Relaxed structures from a DFT study of a single Al adatom on Al(111) with Pd in a quarter of its top layer

They can include metastable forms and reference structures, such as a clean host or a free molecule. Learned potentials proposed many of the starting structures, and made any amorphous part.

A clean slab (Al60Pd4), relaxed in r2SCAN+rVV10 with the first 32 atoms held:
64
Lattice="11.284 0 0 5.642 9.7722 0 0 0 22.4" pbc="T T F"
Al 1.411 0.814 2
Al 4.232 0.814 2
Al 7.053 0.814 2
Al 9.874 0.814 2
Al 2.821 3.257 2
Al 5.642 3.257 2
Al 8.463 3.257 2
Al 11.284 3.257 2
Al 4.232 5.701 2
Al 7.053 5.701 2
Al 9.874 5.701 2
Al 12.695 5.701 2
Al 5.642 8.144 2
Al 8.463 8.144 2
Al 11.284 8.144 2
Al 14.105 8.144 2
Al 2.821 1.629 4.303
Al 5.642 1.629 4.303
Al 8.463 1.629 4.303
Al 11.284 1.629 4.303
Al 4.232 4.072 4.303
Al 7.053 4.072 4.303
Al 9.874 4.072 4.303
Al 12.695 4.072 4.303
Al 5.642 6.515 4.303
Al 8.463 6.515 4.303
Al 11.284 6.515 4.303
Al 14.105 6.515 4.303
Al 7.053 8.958 4.303
Al 9.874 8.958 4.303
Al 12.695 8.958 4.303
Al 15.515 8.958 4.303
Al 4.231 2.443 6.521
Al 9.873 2.443 6.521
Al 7.053 7.329 6.521
Al 12.695 7.329 6.521
Al 7.053 2.451 6.569
Al 12.695 2.451 6.569
Al 5.648 4.882 6.569
Al 8.457 4.882 6.569
Al 11.29 4.882 6.569
Al 14.099 4.882 6.569
Al 9.873 7.337 6.569
Al 15.516 7.337 6.569
Al 8.469 9.769 6.569
Al 11.278 9.769 6.569
Al 14.111 9.769 6.569
Al 16.92 9.769 6.569
Pd 1.411 0.814 8.628
Pd 7.053 0.814 8.628
Pd 4.232 5.701 8.628
Pd 9.874 5.701 8.628
Al 4.232 0.832 8.839
Al 9.873 0.832 8.839
Al 2.836 3.249 8.839
Al 5.627 3.249 8.839
Al 8.478 3.249 8.839
Al 11.269 3.249 8.839
Al 7.053 5.718 8.839
Al 12.695 5.718 8.839
Al 5.657 8.135 8.839
Al 8.448 8.135 8.839
Al 11.299 8.135 8.839
Al 14.09 8.135 8.839

A clean slab (Al60Pd4), relaxed in PBEsol with the first 32 atoms held:
64
Lattice="11.3542 0 0 5.6771 9.833 0 0 0 22.5393" pbc="T T F"
Al 1.419 0.819 2.012
Al 4.258 0.819 2.012
Al 7.096 0.819 2.012
Al 9.935 0.819 2.012
Al 2.839 3.278 2.012
Al 5.677 3.278 2.012
Al 8.516 3.278 2.012
Al 11.354 3.278 2.012
Al 4.258 5.736 2.012
Al 7.096 5.736 2.012
Al 9.935 5.736 2.012
Al 12.774 5.736 2.012
Al 5.677 8.194 2.012
Al 8.516 8.194 2.012
Al 11.354 8.194 2.012
Al 14.193 8.194 2.012
Al 2.838 1.639 4.33
Al 5.677 1.639 4.33
Al 8.516 1.639 4.33
Al 11.354 1.639 4.33
Al 4.258 4.097 4.33
Al 7.096 4.097 4.33
Al 9.935 4.097 4.33
Al 12.774 4.097 4.33
Al 5.677 6.555 4.33
Al 8.516 6.555 4.33
Al 11.354 6.555 4.33
Al 14.193 6.555 4.33
Al 7.096 9.014 4.33
Al 9.935 9.014 4.33
Al 12.774 9.014 4.33
Al 15.612 9.014 4.33
Al 4.258 2.458 6.544
Al 9.935 2.458 6.544
Al 7.096 7.375 6.544
Al 12.774 7.375 6.544
Al 7.096 2.467 6.597
Al 12.774 2.467 6.597
Al 5.685 4.912 6.597
Al 8.508 4.912 6.597
Al 11.362 4.912 6.597
Al 14.185 4.912 6.597
Al 9.935 7.384 6.597
Al 15.612 7.384 6.597
Al 8.524 9.829 6.597
Al 11.346 9.829 6.597
Al 14.201 9.829 6.597
Al 17.023 9.829 6.597
Pd 1.419 0.819 8.619
Pd 7.096 0.819 8.619
Pd 4.258 5.736 8.619
Pd 9.935 5.736 8.619
Al 4.258 0.84 8.865
Al 9.935 0.84 8.865
Al 2.856 3.268 8.865
Al 5.66 3.268 8.865
Al 8.533 3.268 8.865
Al 11.337 3.268 8.865
Al 7.096 5.756 8.865
Al 12.774 5.756 8.865
Al 5.695 8.184 8.865
Al 8.498 8.184 8.865
Al 11.372 8.184 8.865
Al 14.175 8.184 8.865

A clean slab (Al60Pd4), relaxed in RPBE with the first 32 atoms held:
64
Lattice="11.4993 0 0 5.7497 9.9587 0 0 0 22.8274" pbc="T T F"
Al 1.437 0.83 2.038
Al 4.312 0.83 2.038
Al 7.187 0.83 2.038
Al 10.062 0.83 2.038
Al 2.875 3.32 2.038
Al 5.75 3.32 2.038
Al 8.625 3.32 2.038
Al 11.499 3.32 2.038
Al 4.312 5.809 2.038
Al 7.187 5.809 2.038
Al 10.062 5.809 2.038
Al 12.937 5.809 2.038
Al 5.75 8.299 2.038
Al 8.624 8.299 2.038
Al 11.499 8.299 2.038
Al 14.374 8.299 2.038
Al 2.875 1.66 4.385
Al 5.75 1.66 4.385
Al 8.625 1.66 4.385
Al 11.499 1.66 4.385
Al 4.312 4.149 4.385
Al 7.187 4.149 4.385
Al 10.062 4.149 4.385
Al 12.937 4.149 4.385
Al 5.75 6.639 4.385
Al 8.624 6.639 4.385
Al 11.499 6.639 4.385
Al 14.374 6.639 4.385
Al 7.187 9.129 4.385
Al 10.062 9.129 4.385
Al 12.937 9.129 4.385
Al 15.812 9.129 4.385
Al 4.312 2.49 6.622
Al 10.062 2.49 6.622
Al 7.187 7.469 6.622
Al 12.937 7.469 6.622
Al 7.187 2.499 6.673
Al 12.937 2.499 6.673
Al 5.758 4.974 6.673
Al 8.616 4.974 6.673
Al 11.508 4.974 6.673
Al 14.366 4.974 6.673
Al 10.062 7.479 6.673
Al 15.812 7.479 6.673
Al 8.633 9.954 6.673
Al 11.491 9.954 6.673
Al 14.383 9.954 6.673
Al 17.241 9.954 6.673
Pd 1.437 0.83 8.75
Pd 7.187 0.83 8.75
Pd 4.312 5.809 8.75
Pd 10.062 5.809 8.75
Al 4.312 0.851 8.971
Al 10.062 0.851 8.971
Al 2.893 3.309 8.971
Al 5.731 3.309 8.971
Al 8.643 3.309 8.971
Al 11.481 3.309 8.971
Al 7.187 5.83 8.971
Al 12.937 5.83 8.971
Al 5.768 8.288 8.971
Al 8.606 8.288 8.971
Al 11.518 8.288 8.971
Al 14.356 8.288 8.971
